At the r2SCAN level, RhBe (Pm-3m) shows a bulk modulus of 226 GPa.
According to r2SCAN+rVV10, In5KTe8 (No. 12) has a V/N of 34.1 Å^3/atom.